We ran PBEsol on a freestanding sheet of PtSn2S2Se4 (+1.6% biaxial strain in its plane) and found that its ionization energy is 5.84 eV.
When a freestanding sheet of PbI2 is calculated with r2SCAN, the ionization energy is 6.69 eV.
When a sheet of Sb2STe2 (+1.5% biaxial strain in its plane) is calculated with HSE06 (remark: doubtful), the ionization energy is 5.18 eV.
When a sheet of ZrSe3 (-0.8% biaxial strain in its plane) is calculated with PBEsol, the ionization energy is 5.11 eV.